{"compound": "La2ScIr4Sb3", "space_group": "P-4m2, #115", "method": "r2SCAN", "field gradient Vzz (La) [×10²¹ V/m²]": 5.27, "field gradient's asymmetry (La)": 0.00, "quadrupole coupling size (La) [MHz]": 26.2, "highest NQR line (La) [MHz]": 5.62, "field gradient Vzz (Sc) [×10²¹ V/m²]": 1.80, "field gradient's asymmetry (Sc)": 0.00}
{"compound": "PuGa2", "space_group": "P6/mmm", "method": "r2SCAN", "interband ε2 (0.5 eV)": 23, "interband ε2 (0.75 eV)": 22, "interband ε2 (1 eV)": 19, "interband ε2 (1.25 eV)": 21, "interband ε2 (1.5 eV)": 21, "interband ε2 (2 eV)": 13}
{"compound": "LaCeMo2O8", "space_group": "I-4", "method": "r2SCAN+U", "other spins edge below the valence band top [eV]": 2.94, "other spins edge above the conduction band bottom [eV]": 0.48}
{"compound": "LaSc3Au2", "space_group": "Pmc21", "method": "r2SCAN", "theoretical band gap with spin-orbit coupling [eV]": 0.00}
{"compound": "LaPtSb", "space_group": "P63mc", "method": "r2SCAN+rVV10", "theoretical band gap [eV]": 0.0}
{"compound": "Pd2Ag5", "space_group": "C2/m, #12", "method": "r2SCAN", "permittivity at 633 nm (ε1)": -7.2, "permittivity at 633 nm (ε2)": 12}
{"compound": "CaZrPd2", "space_group": "P4/mmm, #123", "method": "r2SCAN", "remark": "metallic, and in good metals electrons carry most of the heat", "electronic thermal conductivity by Wiedemann Franz at 300 K [W/(m K)]": 42, "bulk over shear modulus": 2.53, "longitudinal sound speed [km/s]": 4.28, "transverse sound speed [km/s]": 2.18, "mean sound speed [km/s]": 2.44, "Debye temperature [K]": 265, "minimum lattice thermal conductivity [W/(m K)]": 0.64}
{"compound": "TaNb2C2", "space_group": "Immm, #71", "method": "r2SCAN", "interband ε2 (0.5 eV)": 31, "interband ε2 (0.75 eV)": 27, "interband ε2 (1 eV)": 23, "interband ε2 (1.25 eV)": 23, "interband ε2 (1.5 eV)": 24, "interband ε2 (2 eV)": 22}
{"compound": "NbIrCuIn", "space_group": "F-43m, #216", "method": "HSE06", "theoretical least direct gap [eV]": 1.51, "theoretical band gap with spin-orbit coupling [eV]": 0.73, "theoretical least direct gap with spin-orbit coupling [eV]": 1.36}
{"compound": "V4FeNi5", "space_group": "P4/mmm", "method": "r2SCAN", "mean Bader charge (V) [e]": 0.80, "mean Bader charge (Fe) [e]": 0.30, "mean Bader charge (Ni) [e]": -0.70}
{"compound": "RbLiCrO4", "space_group": "P63", "method": "HSE06", "theoretical least direct gap [eV]": 4.48, "theoretical band gap with spin-orbit coupling [eV]": 4.41}
{"compound": "SrPuO2I", "space_group": "P21/m, #11", "method": "r2SCAN+rVV10", "electron mass (along b) [m_e]": 39}